silicon-I, N at a substitutional site complexed with S at a substitutional site, charge 0, spin 1/2, about C3v symmetry, nucleus: Si with 4 Si at 2.35 to 2.38 Å, 3.8 Å from the atom with the most spin, mean of 6 alike by PBEsol on HSE06 geometries (remark: the cell is far too small for this state; sensitive to the k-mesh; the isotropic part lacks core polarization) => isotropic ²⁹Si hyperfine parameter A_iso -13.1 MHz, axial spin-dipolar term b of the ²⁹Si A-tensor (A∥ = a_iso + 2b) -0.56 MHz